- BaHg$_2$O$_2$Cl$_2$ (P4/mbm, tetragonal): r²SCAN (remark: without LO-TO splitting) highest zone-center phonon 547 cm-1
- perovskite potassium trifluorocuprate(II) (I4/mcm, tetragonal): r²SCAN (remark: without LO-TO splitting) highest zone-center phonon 496 cm-1